Calculated properties

bromellite (BeO), vacant O site, net spin 0 μB at charge +2 and 1 μB at charge +1 by r²SCAN (remark: such values missed their lab check) => reorganization energy in charge state +2, from the optimized geometry of charge state +1 1.99 eV, HR factor, q = +2, starting at the q = +1 geometry 29, 1D effective phonon energy ħΩ, charge +2, +2/+1 CCD 61 meV, reorganization energy in charge state +1, from the optimized geometry of charge state +2 2.01 eV, HR factor, q = +1, starting at the q = +2 geometry 26, 1D effective phonon energy ħΩ, charge +1, +2/+1 CCD 72 meV
bare Cu(100), ordered monolayer of the phosphonic acid C11H26NO3P (R-PO(OH)2 → RPO3H* + ½ H2, R = 11-aminoundecyl), 4.51 molecules per nm², 2 per cell by r2SCAN+rVV10 on rev-vdW-DF2 geometries (remark: this kind of calculation missed its lab check; such changes were mostly too negative) => work-function modification Δϕ due to the coating -0.33 eV
a-InGaZnO (In:Ga:Zn = 3:2:1), In atom (bonded to 6 O at 2.12 to 2.49 Å) (the lower in coupling of 2 such), defect-free, quenched sample 3 by LAK on r2SCAN geometries (remark: such values missed their lab check, which had only other elements; a learned potential made the glass) => ¹¹⁵In nuclear quadrupole coupling constant (C_Q) -247 MHz
aqueous half-reaction [Ce(C2O4)(H2O)6]²⁺ + H2O + e⁻ ⇌ [Ce(C2O4)(H2O)7]⁺, ligand, in any protonation state: oxalate by LC-ωPBE-D3(BJ)/SMD//B3LYP-D4 with no outer waters and a literature proton hydration energy (remark: the same calculation in ωB97M-V/SMD missed its lab check; the method's mean absolute error on like measurements is 0.44 V) => standard electrode potential relative to the standard hydrogen electrode (SHE) 2.39 V
gaseous ZrO, name: zirconium monoxide by binary-encounter-Bethe (BEB) theory on G0W0 levels//ωB97X-D3(BJ) (remark: not checked against measurements; a ground state's spin is unsure; spin-contaminated) => 50 eV total electron ionisation (EI) cross-section 7.57 Å², 70 eV total electron ionisation (EI) cross-section 7.63 Å², 100 eV total electron ionisation (EI) cross-section 7.23 Å², 200 eV total electron ionisation (EI) cross-section 5.64 Å², 500 eV total electron ionisation (EI) cross-section 3.30 Å², 1000 eV total electron ionisation (EI) cross-section 2.00 Å²
one added water molecule (whole or as two hydroxyls) in amorphous In-Ga oxide (In:Ga = 2:1), Fermi level at the conduction band minimum, against water vapour by HSE06 (relaxed in HSE06) (remark: a learned potential made the glass; not checked against measurements, and a related check on crystals missed; without dispersion) => standard deviation of the hydroxyl-pair formation energy over sites neighbouring voids, charge 0 0.39 eV
B(CH₃)₃ + GeH₂ → CH₃B(CH₃)GeH₂CH₃ (insertion, gas phase) by CCSD(T)//ωB97X-D3(BJ) (remark: the same calculation in ωB97M-V missed its lab check on activation energies; its basis overbinds saddles with such heavy atoms, so the barrier is probably too low) => ΔHTS (298 K, singlet, step 2 of 2, vs. separated reactants) -61.4 kJ/mol
F-43m phase of AlSb with S-for-Sb substitution at 6.25% of the Sb positions (doping level 1.1×10²¹ cm⁻³), periodic array of neutral dopants, at the undoped r2SCAN+rVV10 lattice, no spin-orbit coupling by LAK on r2SCAN geometries (remark: not checked against measurements; its carriers are neither clearly free nor bound) => shift of the valence band maximum on doping, referenced to the host atomic cores -0.102 eV, retained spectral weight at the valence band maximum (VBM) 90 %, atom-projected weight of S at the valence band edge EV 1.1 %, Ev(minority spin) − Ev(majority spin) 0.004 eV